{"formula": "A-lanthana", "case": "Ge substitutional on La paired with a Ge substitutional on La, charge +1, spin 1/2, about C1 symmetry, nucleus: La with 7 O at 2.34 to 2.76 Å, 3.44 Å from the atom with the most spin, mean of 2 alike", "xc": "r2SCAN on HSE06 geometries", "remark": "this charge is never the stable one; the isotropic part lacks core polarization", "isotropic hyperfine constant a_iso of ¹³⁹La [MHz]": 18.6, "anisotropic ¹³⁹La hyperfine coupling constant b (A∥ = a + 2b) [MHz]": 2.04}